Calculated properties

C1 Si3 Sn2 (Cm), V_Si^{×} center (site 3 of 3), supercell of 36 atoms / DFT-PBEsol / density of states within about 0.4 eV of the Fermi level: 0.216 states/eV per atom
ordered Hf0.5Zr0.5N (Pmmn), V_N^{×} center, supercell of 32 atoms / DFT-PBEsol / density of states within about 0.4 eV of the Fermi level: 0.301 states/eV per atom
Cr2 Ta1 W1 (Fm-3m), V_Cr^{×} center, supercell of 32 atoms / DFT-PBEsol / density of states within about 0.4 eV of the Fermi level: 0.718 states/eV per atom
Ir1 Ru1 Si2 Y1 (I-4m2) / SG4 / density of states within about 0.4 eV of the Fermi level: 0.353 states/eV per atom
CaF2-type cobalt disilicide, Be_Si center, 1 of 32 replaced / vdW-DF3-opt1 / density of states within about 0.4 eV of the Fermi level: 0.420 states/eV per atom
Al1 C1 In1 Sc2 (P4/mmm), Sn_In center, 1 of 6 replaced / DFT-HSE06 / density of states within about 0.4 eV of the Fermi level: 0.233 states/eV per atom
ordered LaFeGe0.5Si0.5 (P4mm), Al_Si center, 1 of 4 replaced / HISS+SOC (remark: doubtful: the cells may be in different spin or electronic states, so their differences needn't come from the stated change) / density of states within about 0.4 eV of the Fermi level: 0.585 states/eV per atom
Fe5Ni4 (I4/mmm), Ru substituting for Fe (next to 4 Fe and 8 Ni), 1 in 15 / DFT-r2SCAN / density of states within about 0.4 eV of the Fermi level: 0.671 states/eV per atom / spin polarisation near the Fermi level: -53.27 % / net spin moment of the cell: 50.5 μB / largest spin moment on one atom: 3.072 μB
ordered Mg0.5Zn0.5Ag (P4/mmm) / DFT (LDA) / density of states within about 0.4 eV of the Fermi level: 0.247 states/eV per atom
Pt1 Se1 Te1 (C2/m), Sb_Te center, 1 of 12 replaced / N12 / density of states within about 0.4 eV of the Fermi level: 0.350 states/eV per atom
Al1 Ga7 N5 P3 (P3m1), O_N center (site 5 of 5), 1 of 15 replaced / vdW-DF2 / density of states within about 0.4 eV of the Fermi level: 0.069 states/eV per atom
C1 Ge3 Si4 (Pmm2) / DFT (LDA) / density of states within about 0.4 eV of the Fermi level: 0.081 states/eV per atom
Ir1 Nb1 Ta2 W1 (Fmm2) / rMS-RPBEl / density of states within about 0.4 eV of the Fermi level: 0.617 states/eV per atom
Al5 Mo1 Ru6 (Immm), Ir_Ru center (next to 7 Al and 1 Mo), 1 of 12 replaced / DFT-PBEsol (remark: doubtful: it relaxed to a cell whose proportions differ from the given one's by over 8%) / density of states within about 0.4 eV of the Fermi level: 0.467 states/eV per atom
Y8CSe3S4 (R-3m), neutral C-on-S antisite (site 2 of 2), 32-atom cell / DFT-HSE06 / density of states within about 0.4 eV of the Fermi level: 0.269 states/eV per atom
Co3 Ni4 Pd1 (Pm), Fe_Co center (next to 6 Co, 5 Ni and 1 Pd), 1 of 12 replaced / DFT-r2SCAN / density of states within about 0.4 eV of the Fermi level: 0.936 states/eV per atom / spin polarisation near the Fermi level: -69.99 % / net spin moment of the cell: 36.47 μB / largest spin moment on one atom: 3.120 μB
Cu2 O3 Sr1 (Pmmn), Ba_Sr center, 1 of 8 replaced / AM05 / density of states within about 0.4 eV of the Fermi level: 0.304 states/eV per atom
As1 Ba1 Sc1 (P4/nmm) / TM / density of states within about 0.4 eV of the Fermi level: 1.032 states/eV per atom
hexagonal Mn3Ge (P63/mmc) / DFT-PBEsol / density of states within about 0.4 eV of the Fermi level: 1.227 states/eV per atom / spin polarisation near the Fermi level: 40.02 % / largest spin moment on one atom: 1.460 μB [lab value: ordered moment = 2 μB (hexagonal, for Mn, neutron diffraction)]
Al1 Cu7 (Fm-3m), V_Cu^{×} center (next to 12 Cu), supercell of 32 atoms / MS-PBEl / density of states within about 0.4 eV of the Fermi level: 0.295 states/eV per atom
Ca1 Pd1 Sn1 (P31m), Ag_Pd center (next to 6 Ca and 3 Sn), 1 of 9 replaced / DFT-r2SCAN / density of states within about 0.4 eV of the Fermi level: 0.465 states/eV per atom
Mo2CrPtN (P4/mmm), neutral N vacancy, 30-atom cell / r2SCAN+rVV10 (remark: doubtful) / density of states within about 0.4 eV of the Fermi level: 0.718 states/eV per atom / spin polarisation near the Fermi level: -9.54 % / net spin moment of the cell: 5.784 μB / largest spin moment on one atom: 2.236 μB
Au1 Co2 Si4 (R-3m), Ge_Si center (10-fold site), 1 of 16 replaced / DFT (LDA) / density of states within about 0.4 eV of the Fermi level: 0.399 states/eV per atom
Ga1 Ir1 Sc1 (Pnma), Pb_Ga center, 1 of 8 replaced / DFT-r2SCAN / density of states within about 0.4 eV of the Fermi level: 0.490 states/eV per atom